First-principles data

Task: estimate the r²SCAN shifted to the HSE06 gap result for NaVS2 in R3m.
Answer: refractive index at 589 nm (across c) 2.94 and refractive index at 589 nm (along c) 2.47

Q: What does r²SCAN+rVV10 shifted to the HSE06 gap give for Tl2OsI2Br4 in C2/m?
A: The refractive index at 589 nm (along b) is 2.73, the refractive index at 589 nm (at 34° from a) is 2.99 and the refractive index at 589 nm (at 11° from c) is 3.08.

Task: estimate the r²SCAN shifted to the HSE06 gap result for Ag2P2O7 in No. 12.
Answer: refractive index at 589 nm (at 26° from a) 1.84, refractive index at 589 nm (at 44° from c) 3.46 and refractive index at 589 nm (along b) 4.99

Task: estimate the r²SCAN shifted to the HSE06 gap result for Al2YB28 in No. 1.
Answer: refractive index at 589 nm (at 40° from a) 2.96, refractive index at 589 nm (at 24° from c) 3.15 and refractive index at 589 nm (at 12° from b) 3.45